1. Al2PdO4 (#10): r2SCAN+rVV10 density 5.24 g/cm³, energy above competing phases 49 meV/atom, cohesive energy 5.86 eV/atom, states at Fermi level 0.06 per eV per atom
2. TiMnTe2 (#123): r2SCAN+rVV10 (remark: the magnetic order is undecided) magnetic moment 0.00 μB/atom
3. Ni24Mn3Ge5 (#221), (100) face: r²SCAN surface energy 2.17 J/m2
4. CuIn2Si2N5 (P21): r²SCAN formation energy -0.56 eV/atom
5. Ga2KTe6Cl9 (#1): HSE theoretical least direct gap 2.38 eV, theoretical band gap with spin-orbit coupling 2.19 eV
6. Nb4P3N (#194), spin polarization neglected: r2SCAN+rVV10 formation energy -1.11 eV/atom
7. MnLa2SrO6 (#9): r2SCAN+U volume 14.6 Å³/atom
8. ZrO4C (#14): r²SCAN density 3.85 g/cm³, energy above competing phases 49 meV/atom, cohesive energy 6.62 eV/atom
9. Bi2O3 (#19): HSE theoretical band gap 2.76 eV [experimental value: Bi2O3 (P21/c): band gap = 2.8 eV (approximate)]
10. TiSrBaF6 (#41): r2SCAN+U density 4.24 g/cm³, energy above competing phases 94 meV/atom
11. KSb3S6 (#15): r²SCAN volume 28.2 Å³/atom
12. IrAu2Pt2O5 (#10): r²SCAN (remark: the magnetic order is undecided) magnetic moment 0.03 μB/atom
13. Co2MnAs (#82), (110) face: r²SCAN surface energy 0.93 J/m2
14. BiCuCa (#194), compare: mixture: GGA-PBEsol volume in PBEsol 23.97 Å³ per atom, formation energy in PBEsol -0.491 eV per atom
15. In2Pt2Te5 (#12): r2SCAN+rVV10 density 8.13 g/cm³, energy above competing phases 38 meV/atom, cohesive energy 3.76 eV/atom, states at Fermi level 0.18 per eV per atom
16. Pt3S2 (#58): r2SCAN+rVV10 density 12.98 g/cm³, energy above competing phases 23 meV/atom, cohesive energy 5.30 eV/atom, states at Fermi level 0.38 per eV per atom
17. ZnWO3 (Fddd): r2SCAN+U gain of the lowest order found, collinear or not, over the try's own 0.0 meV per magnetic atom, gain of a non-collinear order with the crystal held 0.0 meV per magnetic atom, gain of a non-collinear order over the lowest collinear one 0.0 meV per magnetic atom, gain of a non-coplanar order over the lowest flat or collinear one 0.0 meV per magnetic atom, magnetisation with spins free to turn 0.00 T, net moment per magnetic atom with spins free to turn 0.00 μB
18. ordered Mg0.5Zn0.5Sb (#129): r2SCAN with spin-orbit coupling inversion energy by r2SCAN (negative if inverted) -0.09 eV
19. TaTiMgNaO6 (#4): GGA-PBEsol bulk modulus 162 GPa
20. FeCrP2 (#31): r²SCAN largest atomic moment 1.88 μB, magnetisation 0.75 T, size of the spin polarisation at Fermi level 40 %, lead of parallel spins over the best other order 12 meV per magnetic atom
21. Li2HgCdBi2 (P21/m), start: HSE06: G0W0@HSE06 with spin-orbit coupling margin of the class by G0W0 0.20 eV, inversion energy by G0W0 (negative if inverted) -0.64 eV, lasting inversion energy by G0W0 -0.20 eV
22. Al2CO (#166): derived from diffusion Monte Carlo on cohesion (with LDA's fixed nodes) and from the RPA on formation and cohesion (on r2SCAN's orbitals) shortfall of the RPA's cohesive energy 0.32 eV per atom
23. NaAgCuAuS2 (P2/c): HSE theoretical least direct gap 1.59 eV, density 6.21 g/cm³
24. WMg2Se4 (#115): r2SCAN+rVV10 formation energy -0.83 eV/atom